r²SCAN+U run on NiTa2Te2O10 (space group P-1) finished: phonon free energy at 50 K = 67 meV per atom, phonon free energy at 100 K = 65 meV per atom, phonon free energy at 200 K = 56 meV per atom, phonon free energy at 298 K = 39 meV per atom, phonon free energy at 600 K = -50 meV per atom, phonon free energy at 1000 K = -222 meV per atom